DFT results

Formula & Symmetry & System & Theory & Remark & Result \\
\hline
cubic Ag & Fm$\bar{3}$m & pure shear stress on the (111) plane in the [11$\bar{2}$] direction & r2SCAN meta-GGA & - & E$_{strain}$ at shear strain γ = 1.4% 0.2 meV/atom; E$_{strain}$ at shear strain γ = 3.5% 1.1 meV/atom; E$_{strain}$ at shear strain γ = 7% 4.0 meV/atom; E$_{strain}$ at shear strain γ = 10.5% 8.3 meV/atom; E$_{strain}$ at shear strain γ = 12.2% 10.7 meV/atom; E$_{strain}$ at shear strain γ = 14% 13.1 meV/atom \\
the reaction Pt(CH3)2(CO)2* → Pt(CH3)(CO)2* + CH3* on Si-terminated PtSi(011) (axes b < a < c) & - & - & r2SCAN+rVV10//rev-vdW-DF2 & this method puts whole depositions too far uphill & reaction energy relative to isolated adsorbed species, without coadsorbate interactions -1.62 eV \\
CH$_3$OH adsorbed on Mo(110) already carrying 6.2 Br adatoms per square nanometre & - & surface cell area 1.12 nm² & optB88-vdW//rev-vdW-DF2 & the same calculation in rev-vdW-DF2 missed its lab check on clean surfaces & adsorbate binding energy (negative = attractive) -0.90 eV; ΔΔE_ads vs. clean surface (positive = weaker binding) -0.03 eV \\
single Ir atom adsorbed at an A-type, square-microfaceted step of Ru(0001) & - & - & transition-state theory on PBEsol & the same calculation in r2SCAN+rVV10 missed its lab check on barriers & rate constant k(25 °C) per path for hops along the step's lower edge 2.4e-09 s⁻¹; rate constant k(100 °C) per path for hops along the step's lower edge 4.5e-05 s⁻¹; rate constant k(250 °C) per path for hops along the step's lower edge 3.3 s⁻¹; rate constant k(400 °C) per path for hops along the step's lower edge 1700 s⁻¹ \\
vapor-phase ligand metathesis of CuI with SiH$_2$Cl$_2$ giving CuCl and SiH$_2$ClI & - & - & PBE0-D3(BJ)//ωB97X-D3(BJ) & not checked against measurements & Δ$_r$H(298 K) 58.4 kJ/mol \\
V3Ga2N & P4132 & r2SCAN structure & PBEsol + Boltzmann transport with a constant mean free path & not checked against measurements; a lower, magnetic state may exist & transverse Lorentz-force magnetoresistance Δρ/ρ (mean over three axes, B × MFP = 100 T nm) 4.8 %; transverse Lorentz-force magnetoresistance Δρ/ρ (mean over three axes, B × MFP = 1000 T nm) 110 %; longitudinal orbital MR ratio [ρ(B) − ρ(0)]/ρ(0) at Bℓ = 100 T nm, three-axis mean 1.8 %; longitudinal orbital MR ratio [ρ(B) − ρ(0)]/ρ(0) at Bℓ = 1000 T nm, three-axis mean 23 % \\
dissociation of adsorbed CH$_3$OH into adsorbed CH$_3$O and H on the Al/Co-terminated CoAl(110) surface & - & - & r2SCAN+rVV10//rev-vdW-DF2 & not checked against measurements; the slab's lower magnetic state isn't used & reaction energy relative to isolated adsorbed species, without coadsorbate interactions -1.55 eV \\
clean TiN (100) facet & - & reaction BuCCH → C6H10* (in which its C bonds to the surface's N; BuCCH = 1-hexyne), 1.16 nm² supercell, gas pressure 10 Pa & transition-state theory on rev-vdW-DF2//r2SCAN+rVV10 & this method missed its lab check on sticking probabilities; with estimated vibrations & log10[k(250 °C)/s⁻¹] for the adsorbed precursor state reacting 6.3 \\
zinc-blende GeSi & F-43m & Co on Si's site & DD-RSH-CAM & this charge state isn't settled & nearest-neighbour distance d$_{NN}$ of Co (neighbour: Ge), charge +1 2.44 Å; cobalt displacement from the lattice site in the +1 charge state 0.08 Å; nearest-neighbour distance d$_{NN}$ of Co (neighbour: Ge), charge 0 2.44 Å; cobalt displacement from the lattice site in the 0 charge state 0.03 Å; nearest-neighbour distance d$_{NN}$ of Co (neighbour: Ge), charge -1 2.40 Å; cobalt displacement from the lattice site in the -1 charge state 0.04 Å \\
Ge–Si bond oxidation in Ge(GeH$_3$)$_2$(OH)-SiH$_3$ (SiGe model cluster) by aqueous HO$_2$⁻ & - & stepwise oxidation mechanism, 3 additional explicit waters, etchant concentration 1 mol/L & PBE0-D3(BJ)/SMD//B3LYP-D4 & this method missed its lab check; a lower path may exist; ωB97M-V's barriers for Ge and SiGe are far above those from measured etch rates & activation free energy at 25 °C (largest rise from the reactants or any earlier minimum) 27.8 kJ/mol; common logarithm of the transition-state theory (TST) rate per bond per second in 1 molar etchant at 25 °C 7.9 \\
gaseous TiF2 & - & name: titanium difluoride & r2SCAN-D4//ωB97X-D3(BJ) & - & VIE 8.08 eV \\
amorphous SiO2 with 4.1 OH per nm² & - & reaction Mo(CO)6 → Mo(CO)5* + CO at a full inhibitor layer of pivalic acid (bound by tBuCOOH + OH* → C5H9O2* + H2O; 2.8 per nm²), 1.45 nm² cell & r2SCAN+rVV10 & not checked against measurements; one patch of a glass that a learned potential made; the slab has a lower form & energy of the transition state with respect to the separated reactants 1.46 eV; transition-state energy relative to the adsorbed state 2.01 eV; transition-state destabilization by the inhibitor (positive if raised), inhibited minus uninhibited surface at their respective best sites 1.08 eV; reaction energy with the products still adsorbed, referenced to the separated reactants 1.08 eV; overall reaction energy, separated reactants to separated products 1.30 eV \\
reaction (1/2) Mo$_2$O$_2$Cl$_8$(cr) → MoCl$_4$O(g) & - & crystalline molecular solid, P$\bar{1}$ symmetry, primitive-cell Z = 1 & r2SCAN+rVV10//rev-vdW-DF2 & the same calculation in rev-vdW-DF2 missed its lab check on differences between like compounds & E$_{sub}$ (no ZPE or thermal corrections) 79.0 kJ/mol; Δ$_{sub}$H at 298 K 74.1 kJ/mol \\
Ca/Ti co-doped zinc-blende AlN (4.17% Ca and 4.17% Ti, as fractions of cation sites) & - & unstressed, disorder represented by a single Al$_{44}$Ca$_2$Ti$_2$N$_{48}$ quasirandom cell & r2SCAN+rVV10 & not checked against measurements & energy relative to the wurtzite phase 69.0 meV per formula unit \\
cubic CoSi$_2$ & Fm$\bar{3}$m & Mg dopant on a Co site & PBEsol + defect scattering theory & not checked against measurements & residual resistivity increase per at.% of defects, dilute limit 11.5 μΩ cm per at.% \\
NiCp2 adsorbed on amorphous HfO2 with 6.7 OH per nm² & - & molecular adsorbate, areal density 0.84 nm⁻² & r2SCAN+rVV10 & one small patch, and a learned potential made the glass & d$_{min}$(H_ads···Hf_surf), nonbonded 3.08 Å; largest change in Ni-C bond length on adsorption 0.028 Å \\
hydroxylated α-Al$_2$O$_3$(0001) termination with 15.3 μ-OH/nm² & - & Al atom (bonded to 3 Br, and to 3 O of the surface) of intact adsorbed AlBr3, adsorbate coverage of 0.73 per nm² & r2SCAN ΔSCF on r2SCAN+rVV10 geometries & not checked against measurements & Al 2p3/2 CLS relative to Al coordinated to 3 Br in an isolated AlBr$_3$ molecule -3.49 eV; Al 2p3/2 CLS in the initial-state approximation, relative to Al bonded to 3 Br in an isolated AlBr$_3$ molecule -2.57 eV; final-state relaxation contribution to the Al 2p3/2 chemical shift from aluminum bonded to 3 bromine atoms in the free AlBr$_3$ molecule -0.92 eV \\
dissociation of Zr(NH$_2$)$_3$⁺ into Zr(NH$_2$)$_2$⁺ and NH$_2$ in the gas phase & - & - & ωB97M-V//ωB97X-D3(BJ) & not checked against measurements & dissociation energy at 0 K 4.74 eV \\
bilayer model 2 of a-SiO$_2$ on top of a-InGaZnO$_4$ & - & O atom (bonded to 1 Si at 1.62 Å and 2 In at 2.25 to 2.32 Å; 4.1 Å from the defect's centre; 0.5 Å into the amorphous InGaZnO4 from the interface) at an O vacancy with added H (charge +1; 2.8 Å into the amorphous SiO2 from the interface) in a stack & r2SCAN ΔSCF on HSE06 geometries & atoms' shifts narrowly missed their lab check; one small model of the interface; atoms move off their sites & E$_B$ − ⟨E$_B$⟩ for O 1s (average taken inside the amorphous InGaZnO$_4$ without the defect) 1.06 eV \\
HfO$_2$ (polar orthorhombic, Pca2_1) with Sc on 6.25% of cation sites and O-site vacancies of which 1.56% of O sites are compensating and 3.12% uncompensated & - & 0 GPa, one Hf$_{30}$Sc$_2$O$_{61}$ quasirandom supercell, spatially uniform +P to −P switching, cross-plane oxygen motion through Pbcm & r2SCAN+rVV10 & this method missed its lab check; real films switch at far lower fields & intrinsic E$_c$ from the steepest slope of the path (forward) 17.5 MV/cm; intrinsic E$_c$ from the steepest slope of the path (backward) 16.7 MV/cm \\
zinc blende Al$_{0.67}$Sc$_{0.33}$N doped with 2.08% In on the cation sites & - & unstressed, disorder represented by a single Al$_{31}$Sc$_{16}$InN$_{48}$ quasirandom cell & r2SCAN meta-GGA & the same calculation in HSE06 missed its lab check & calculated E$_g$ (counting any defect levels) 3.32 eV \\
gas-phase ion-pair formation e⁻ + TiCpMe3 → TiCpMe2⁺ + CH3⁻ + e⁻ & - & - & ωB97M-V//ωB97X-D3(BJ) & not checked against measurements & thermochemical threshold at 0 K 9.00 eV \\
clean (110)-oriented NiAl surface & - & Br atom (in Br3Si; bonded to Si, and to Al of the surface) of reacted SiBr4 (split into Br3Si (on Al and Ni) and Br (on Al and Ni)), adsorbate coverage of 1.08 per nm² & PBEsol ΔSCF on r2SCAN+rVV10 geometries & not checked against measurements; other products may be lower & Br 3d5/2 core-level shift (CLS) from Br bound to Si in gas-phase SiBr$_4$ after conversion to the vacuum scale by adding the adsorbate-free surface's work function -2.38 eV \\
amorphous oxide with a metal composition of In:Ga:Zn = 2:3:1 & - & O atom (bonded to 3 Ga; 3.76 Å from the defect) at an O vacancy holding two H (charge 0; as two H on metals; the missing O was bonded to 1 In and 2 Ga; nearest metals Ga at 1.8 Å, In at 2.1 Å, Ga at 2.5 Å, Zn at 3.3 Å and Ga at 3.4 Å) & LAK on r2SCAN geometries & such values missed their lab check; a learned potential made the glass & ¹⁷O quadrupole coupling constant (C_Q) 4.50 MHz \\
unsaturated bond on a Ge atom bonded to three other Ge atoms, close to the interface of HfO$_2$ on Ge(001) & - & depth 0.6 Å in the Ge, lower (001) face against HfO$_2$, interface 2 & HSE06 hybrid DFT & one site in one model & total spin magnetic moment (q = -1) 0.00 μB; closest-neighbor bond length of the Ge atom, to another Ge, charge state -1 2.511 Å; IAO charge of the Ge atom, charge state -1 -0.16 e \\
wurtzite AlN & P63mc & Ge on Al's site next to interstitial H, in its lowest form at each charge & DD-r2SCAN & not checked against measurements & lowest principal elastic dipole moment at charge 0 (positive sign: defect expands the lattice) 2.5 eV; middle principal value of the elastic dipole tensor P$_{ij}$ at q = 0 (positive = expands the crystal) 2.9 eV; highest principal component of the elastic dipole tensor, P$_{max}$ (charge state 0, positive for expansion of the host) 8.8 eV \\
a shorted capacitor of wurtzite Al0.67Sc0.33N (0001) on Pt(111) and under Al(111) & - & 8 cation planes thick, ordered alloy with zigzag chains of the rarer cation, fcc Pt and fcc Al strained to fit the film, abrupt single-domain model, polarized toward the top interface & LDA on r2SCAN+rVV10 geometries & not checked against measurements & E$_z$ in the film (+z along the out-of-plane polarization) -4.1 MV/cm \\
amorphous In-Ga-Zn oxide (In:Ga:Zn = 1:3:2) & - & In atom (bonded to 6 O; 3.44 Å from the defect) at interstitial H (charge +1; as a hydroxyl; nearest metals Ga at 2.3 Å, Zn at 2.7 Å, In at 2.7 Å, Ga at 2.9 Å and In at 2.9 Å) & r2SCAN meta-GGA & not checked against measurements; a learned potential made the glass; without the cell's charged background, about 0.2 eV higher per unit of positive charge; with the core hole its sign may differ & initial-state In 1s core-level shift (CLS) from the mean In binding energy in the defect-free film -0.08 eV; defect-induced initial-state shift in the In 1s binding energy of the same atom -0.02 eV \\
gaseous Mo(thd)3 & - & thd: 2,2,6,6-tetramethyl-3,5-heptanedionato & r2SCAN-D4//PBE0-D3(BJ) & - & spin-state splitting E$_{BS}$-doublet − E$_{quartet}$ 64.5 kJ/mol \\
fluorosilicate glass (SiOF) with 7% F (modelled as Si36F8O68) & - & reaction Si-O + HF → Si-F + H-O of one molecule with one Si-O bond, at one 1.62 Å bond picked as typical, with the attacked Si bonded to 4 O, and the leaving O to 2 Si at an angle of 150° to the bond, in the product & r2SCAN+rVV10 & the glass is a bond-switching model & leaving-group distance d(Si–O_lg) at the attacked Si 3.10 Å; d(Si–F) between the attacked atom and the F from the molecule 1.58 Å; separation between the incoming molecule's F and the transferred H 3.39 Å; r(leaving O···transferred H) 0.97 Å \\
surface reaction NH$_2$_ads + O_ads → NH_ads + OH_ads on Si-terminated tetragonal WSi$_2$(112) & - & - & rev-vdW-DF2 & not checked against measurements; the surface itself rearranges & reaction energy relative to isolated adsorbed species, without coadsorbate interactions 0.04 eV \\
non-crystalline InGaZnO$_4$ formed by cooling at 270 kelvin per picosecond & - & O atom (bonded to 2 In and 1 Ga; 3.63 Å from the defect) at an O vacancy holding two H (charge 0; as two H on metals; the missing O was bonded to 2 In and 2 Ga; nearest metals Ga at 1.8 Å, In at 2.1 Å, Ga at 2.4 Å, In at 2.5 Å and In at 3.6 Å) & HSE06 on r2SCAN geometries & such values missed their lab check; a learned potential made the glass & ¹⁷O quadrupole coupling constant (C_Q) 5.24 MHz \\